Computed values

Q: What does GGA-PBE give for the (110) tetragonal NbWCr2N2 surface (No. 99) (6.4 Å film) (remark: doubtful)?
A: The E_vac − EF is 3.97 eV.